DFT results

When a pair made of a Ga-on-Zn antisite and an O interstitial (Ga_Zn–O_i) in indium gallium zinc oxide InGaZnO4 (space group #10) (Ga and Zn ordered in rows, charge 0, spin 1/2, about C1 symmetry) is calculated with DD-PBE0 on HSE06 geometries (remark: this charge is never the stable one), the combined contribution of all gallium atoms to the net spin magnetisation is -0.01 electrons, the combined contribution of all indium atoms to the net spin magnetisation is 0.00 electrons, the combined contribution of all oxygen atoms to the net spin magnetisation is 1.00 electrons and the combined contribution of all zinc atoms to the net spin magnetisation is 0.01 electrons.